{"compound": "Si-I", "system": "complex formed by a substitutional Au dopant and Mn in an interstitial position, charge +1, spin 3/2, about C3v symmetry, nucleus: Si with 4 Si at 2.35 to 2.42 Å and 1 Mn at 2.77 Å, 2.77 Å from the atom with the most spin, mean of 3 alike", "method": "hybrid DFT (HSE06)", "remark": "may be spin-contaminated; sensitive to the k-mesh; the isotropic part lacks core polarization", "²⁹Si isotropic hyperfine coupling constant [MHz]": -5.29, "anisotropic ²⁹Si hyperfine constant b (A∥ = a + 2b) [MHz]": -1.39}
{"compound": "4H-SiC", "system": "complex formed by Al at the Si position and Be at the Si position, 4H polytype, charge -1, spin 1, on the hexagonal site of Si and the hexagonal site of Si, about C1 symmetry, nucleus: Si with 4 C at 1.84 to 1.90 Å, 1.87 Å from the atom with the most spin", "method": "PBEsol on HSE06 geometries", "remark": "the ground state is unsure; the isotropic part lacks core polarization", "²⁹Si isotropic hyperfine coupling constant [MHz]": 7.90, "anisotropic ²⁹Si hyperfine constant b (A∥ = a + 2b) [MHz]": -0.39}
{"compound": "beta-Si3N4", "system": "Ag at the Si position, charge -2, spin 1/2, about Cs symmetry, nucleus: Si with 4 N at 1.66 to 1.75 Å, 3.13 Å from the atom with the most spin", "method": "DD-PBE0 on HSE06 geometries", "remark": "the isotropic part lacks core polarization", "²⁹Si isotropic hyperfine coupling constant [MHz]": 13.1, "anisotropic ²⁹Si hyperfine constant b (A∥ = a + 2b) [MHz]": -1.36}